{"formula": "gaseous TeOF2", "case": "name: difluorooxotellurium", "xc": "ωB97M-V without VV10//ωB97X-D3(BJ)", "remark": "not checked against measurements", "α_iso (static, electronic) [Å^3]": 5.78}